First-principles data

Formula, System, Method, Remark, Result
O vacancy with added H and F near the interface of amorphous Al2O3 on amorphous InGaZnO4, "within non-crystalline InGaZnO4, 1.5 Å from interface no. 1", HISS, one site in one model; the carrier is trapped on other atoms nearby; not checked against measurements, binding energy (positive if bound) relative to a free H atom and a free F atom (Fermi level at the CBM of amorphous InGaZnO4) 8.34 eV
O vacancy with added H and F near the interface of amorphous HfO2 on amorphous In3GaZn2O8, "within non-crystalline HfO2, 0.1 Å from interface no. 1", DFT-r2SCAN, one site in one model; a lower structure may be missing; not checked against measurements, binding energy (positive if bound) relative to a free H atom and a free F atom (charge +2 before and after) 7.60 eV; binding energy (positive if bound) relative to a free H atom and a free F atom (Fermi level at the VBM of amorphous In3GaZn2O8) 7.60 eV; binding energy (positive if bound) relative to a free H atom and a free F atom (Fermi level at mid-gap of amorphous In3GaZn2O8) 7.60 eV; binding energy (positive if bound) relative to a free H atom and a free F atom (Fermi level at the CBM of amorphous In3GaZn2O8) 7.60 eV